DFT results

Calculations on ordered Zr$_2$Sn$_{0.125}$Si$_{0.875}$ (space group I422) with DFT (r2SCAN) yield an enthalpy of formation of -0.78 eV per atom. With DFT (r2SCAN), we obtain for La5Ta2O12 (space group C2/m) an enthalpy of formation of -3.56 eV per atom. With r2SCAN+rVV10, we obtain for In$_5$P$_3$Te$_3$ (space group Pc) an enthalpy of formation of -0.37 eV per atom. With hybrid DFT (HSE06), we obtain for wurtzite-stannite Cu$_2$CdSiS$_4$ an enthalpy of formation of -0.66 eV per atom.